Computed values

Q: What does transition-state theory on HSE06-D3(BJ)//r2SCAN+rVV10 give for the reaction O-[C3H9Si]* + Ru(EtCp)2 → O-Ru(EtCp)* + [C3H9Si]EtCp (Ru(EtCp)2 = bis(ethylcyclopentadienyl)ruthenium) at a full inhibitor layer of (dimethylamino)trimethylsilane (bound by SiMe3(NMe2) + H* → SiC3H9* + C2H7N; 3.1 per nm²), less one molecule per cell, on hydroxylated monoclinic HfO2(-111), with 2.3 terminal OH and 2.3 bridging OH per nm² (1.31 nm² cell, gas at 10 Pa) (remark: not checked against measurements; from a constrained structure, not a true saddle; the reference layer relaxed to a lower form; with estimated vibrations)?
A: The log10 of the rate constant of the reaction from the adsorbed state in s⁻¹ (250 °C) is -31.9.